| Compound | Space group | Case | Method | DOS within ~0.4 eV of EF [states/eV per atom] |
|---|---|---|---|---|
| rhombohedral TlPb | R-3m | Ga-on-Tl substitution (GaTl), doped with 25% gallium | SCAN | 0.433 |